First-principles data

Formula & Case & Theory & Remark & Binding energy E_b of the tungsten 4f7/2 level with respect to the Fermi energy after calibration to one experimental line [eV] & W 4f7/2 binding energy shift relative to the substrate peak [eV] \\
\hline
bare W(110) & surface W atom (bonded to H and 10 W; level with the adsorbate-free surface's top heavy atom; one of 3 alike) beside reacted Zr(NMe2)4 (split into C8H23N4Zr (on W) and H (on W)), coverage 0.88 per nm² & PBEsol ΔSCF on r²SCAN+rVV10 geometries & its lab check passed, but had no case like this; other products may be lower & 31.16 & -0.23 \\